Computed values

A (120)-oriented surface of CuNi₉O₁₀ (copper nickel oxide) (space group P1̄) (terminated by O over CuNi₉O₈) was studied in r2SCAN+U, where its displacement of surface oxygen atoms away from the middle of the slab equals 0.07 Å. A (001)-oriented surface of TmRhGe (thulium rhodium germanide) (space group Pnma) (terminated by Tm over Ge) was studied in DFT (r2SCAN), where its displacement of surface thulium atoms away from the middle of the slab equals -0.23 Å. Within DFT (r2SCAN), a Sc₆AsO₁₂(145̄0) slab (space group R3̄) (terminated by 2 O over Sc₆AsO₈) is found to have a displacement of surface oxygen atoms away from the middle of the slab of -0.02 Å. A (110)-oriented surface of NaYO₂ (sodium yttrium oxide) (space group C2/c) (terminated by Na over O) was studied in DFT (r2SCAN), where its displacement of surface sodium atoms away from the middle of the slab equals -0.16 Å. Within DFT (r2SCAN), a (001)-oriented surface of Ta-Mo compound Ta₇Mo (space group C2/m) (terminated by a half layer of Mo over Ta) is found to have a displacement of surface molybdenum atoms away from the middle of the slab of -0.32 Å. Within r2SCAN+U, a (112̄0)-oriented surface of Zn₂Mo₃O₈ (zinc molybdenum oxide) (space group P6₃mc) (terminated by O over a half layer of O and Mo) is found to have a displacement of surface oxygen atoms away from the middle of the slab of 0.00 Å. Within DFT (r2SCAN), a (001)-oriented surface of Sr₂MgWO₆ (strontium magnesium tungsten oxide) (space group I4/m) (terminated by a half layer of Sr₂O₂ over MgWO₄) is found to have a displacement of surface oxygen atoms away from the middle of the slab of 0.05 Å and a displacement of surface strontium atoms away from the middle of the slab of -0.35 Å. Within DFT (r2SCAN), a (112)-oriented surface of Ni-Pt compound Ni₃Pt (space group I4/mmm) (terminated by Ni₃Pt over Ni₃Pt) is found to have a displacement of surface nickel atoms away from the middle of the slab of -0.02 Å and a displacement of surface platinum atoms away from the middle of the slab of 0.00 Å. Within r2SCAN+rVV10, a (0001)-oriented surface of Mg₂Al₂Se₅ (magnesium aluminum selenide) (space group P3̄m1) (terminated by Se over Al) is found to have a displacement of surface selenium atoms away from the middle of the slab of 0.00 Å. Within DFT (r2SCAN), a RbSbBrF₃(001) slab (space group P1̄) (terminated by F over Rb) is found to have a displacement of surface fluorine atoms away from the middle of the slab of -0.04 Å. Within DFT (r2SCAN), the (0001) surface of Ba3Ir(CN)3 (space group P63/m) (ending in Ba3Ir(CN)3 over Ba3Ir(CN)3) is found to have a displacement of surface barium atoms away from the middle of the slab of -0.10 Å, a displacement of surface iridium atoms away from the middle of the slab of -0.18 Å, a displacement of surface carbon atoms away from the middle of the slab of 0.01 Å and a displacement of surface nitrogen atoms away from the middle of the slab of -0.01 Å. A (011)-oriented surface of murashkoite (FeP) (terminated by P over Fe) was studied in DFT (r2SCAN), where its displacement of surface phosphorus atoms away from the middle of the slab equals 0.03 Å. Within r2SCAN+U, the (110) surface of CoSn2O5 (space group Cmcm) (ending in 2 O over O) is found to have a displacement of surface oxygen atoms away from the middle of the slab of -0.03 Å. Within r2SCAN+rVV10, a (010)-oriented surface of SmBr₃ (samarium bromide) (space group Cmcm) (terminated by Br over 2 Br) is found to have a displacement of surface bromine atoms away from the middle of the slab of 0.01 Å. an ordered Ga₀.₅Al₀.₅P(101) slab (space group I4̄2d) (terminated by a half layer of P over Ga, P and Al) was studied in DFT (r2SCAN), where its displacement of surface phosphorus atoms away from the middle of the slab equals -0.30 Å. Within DFT (r2SCAN), the (10-11) surface of CdZr4(PO4)6 (space group R-3) (ending in O over O, P, O, O and Zr) is found to have a displacement of surface oxygen atoms away from the middle of the slab of -1.27 Å. Within DFT (r2SCAN), the (10-10) surface of ZrCoGa (space group P-62m) (ending in half a plane of ZrCoGa over Ga) is found to have a displacement of surface gallium atoms away from the middle of the slab of 0.12 Å, a displacement of surface cobalt atoms away from the middle of the slab of -0.16 Å and a displacement of surface zirconium atoms away from the middle of the slab of -0.26 Å. Within DFT (r2SCAN), the (01-11) surface of BaCa2MgSi2O8 (space group P-3) (ending in half a plane of BaCa2 over O) is found to have a displacement of surface barium atoms away from the middle of the slab of -0.29 Å. A (110)-oriented surface of Ru-Sn compound Ru₃Sn₇ (space group Im3̄m) (terminated by a half layer of Sn over Ru) was studied in DFT (r2SCAN), where its displacement of surface tin atoms away from the middle of the slab equals -0.19 Å. Within DFT (r2SCAN), a (101̄1)-oriented surface of Fe₃GaGe₂ (iron gallium germanide) (space group P6/mmm) (terminated by a half layer of Fe over Ge) is found to have a displacement of surface iron atoms away from the middle of the slab of -0.12 Å. A (100)-oriented surface of Ba₂BiInSe₅ (barium bismuth indium selenide) (space group Cmc2₁) (terminated by a half layer of Ba₂BiInSe₅ over Ba₂BiInSe₅) was studied in r2SCAN+rVV10, where its displacement of surface barium atoms away from the middle of the slab equals -0.17 Å, its displacement of surface bismuth atoms away from the middle of the slab equals -0.43 Å and its displacement of surface indium atoms away from the middle of the slab equals -0.41 Å. Within DFT (r2SCAN), a (101̄0)-oriented surface of Pr-Sn compound Pr₅Sn₃ (space group P6₃/mcm) (terminated by Sn over Pr) is found to have a displacement of surface tin atoms away from the middle of the slab of -0.08 Å. The (011) surface of LuGa2 (space group Imma) (ending in Ga over Ga and Lu) was studied in DFT (r2SCAN), where its displacement of surface gallium atoms away from the middle of the slab equals -0.19 Å. A (001)-oriented surface of CaIrO₄ (calcium iridium oxide) (space group P2₁) (terminated by Ca over 2 O) was studied in DFT (r2SCAN), where its displacement of surface calcium atoms away from the middle of the slab equals -0.32 Å.